Computed values

At the r2SCAN+rVV10 with HSE06 band edges level, Bi₂Al₄O₉(001) with a SrO(100) overlayer shows a valence band offset Ev(SrO) − Ev(Bi₂Al₄O₉) of 0.0139 eV and a conduction band offset Ec(SrO) − Ec(Bi₂Al₄O₉) of 0.929 eV.
According to r2SCAN+rVV10, LaMg(110) on Hf(0001), fit 4 has a work of separation per unit area of 2.56 J m-2, a minimum distance across the interface d_min of 2.98 angstrom and a ΔΦ (LaMg relative to Hf) of -1.23 eV.
At the r²SCAN level, amorphous Y0.7Ti0.3O1.65 on GaN (remark: a learned potential made the glass) shows a dielectric layer mass density of 4.67 g/cm3 and an electronic dielectric constant of the gate insulator of 4.08.
According to r2SCAN+rVV10, Fm-3m HoTe(100) on I4/mcm Ta2Si(112) has a work of separation per unit area of 2.04 J m-2, a minimum distance across the interface d_min of 2.75 angstrom and a ΔΦ (HoTe relative to Ta₂Si) of -0.812 eV.
According to a dielectric-dependent hybrid + SOC, the β-Ga₀.₅Al₁.₅O₃/β-Ga₀.₇₅Al₁.₂₅O₃ interface, pseudomorphic on β-AlGaO₃(010) has a conduction band offset Ec(β-Ga0.75Al1.25O3) − Ec(β-Ga0.5Al1.5O3) of -0.183 eV, a theoretical energy gap of β-Ga0.5Al1.5O3 of 6.93 eV and a theoretical energy gap of β-Ga0.75Al1.25O3 of 6.67 eV.
At the r2SCAN+rVV10 with HSE06 band edges level, Rb₂PbCl₆(111) with an InSe(0001) (P6₃/mmc) overlayer shows a valence band offset Ev(InSe) − Ev(Rb₂PbCl₆) of 1.97 eV and a conduction band offset Ec(InSe) − Ec(Rb₂PbCl₆) of 0.815 eV.
At the r2SCAN+rVV10 level, AgScO₂(0001) on PtF₄(110) shows a work of separation per unit area of 1.42 J m-2, a minimum distance across the interface d_min of 2.27 angstrom and a dipole-induced potential shift at the interface of -3.55 eV.
According to r2SCAN+rVV10, Ba₂CaWO₆(110) on BaSnO₃(100), fit 2 has a work of separation per unit area of 3.00 J m-2, a minimum distance across the interface d_min of 1.98 angstrom and a dipole-induced potential shift at the interface of -1.91 eV.
At the r²SCAN level, η-Hf₃N₂ [R3̄m] shows a formation energy per atom of -1.64 eV per atom.
According to DD-RSH-CAM with spin-orbit coupling, Na₂Cd₃Cl₈ [R3̄m] has a theoretical band gap Eg of 7.14 eV.
According to r2SCAN+rVV10 with HSE06 band edges, NbIr₃(111) on top of AlPO₄(0001) (remark: this method failed a lab check: a barrier's change between two metals on one substrate) has an Ec − EF at the interface of 2.82 eV and an EF − Ev at the interface of 5.02 eV.
According to r2SCAN with hybrid band edges, amorphous Sc0.8Nb0.2O1.7 on GaN (remark: a learned potential made the glass) has a valence band offset Ev(GaN) − Ev(Sc₀.₈Nb₀.₂O₁.₇) of 1.03 eV.
At the r²SCAN level, Mg2TaN3 [Cmc21] shows a volume per atom of 13.2 Å^3/atom.
At the r²SCAN level, ZrFe₆Ga₆ [Immm] shows a ρ of 7.75 g/cm3, a decomposition energy (negative if stable) of -27 meV atom⁻¹, an atomization energy per atom of 4.17 eV per atom and a DOS(EF) of 0.37 per eV per atom.
According to r2SCAN+rVV10 with HSE06 band edges, P21/c Ca3WO6(010) on Fd-3m Ge(110), fit 3 has a valence band offset Ev(Ca₃WO₆) − Ev(Ge) of -4.23 eV and a conduction band offset Ec(Ca₃WO₆) − Ec(Ge) of -0.284 eV.
At the r2SCAN+rVV10 level, Sb(0001) bonded to SnO₂(100) (remark: this method failed a lab check: a work of adhesion's change between two substrates) shows an interface separation energy of 0.420 J m-2 and an effective work of adhesion min(W_sep, 2γ_metal) of 0.419 J m-2.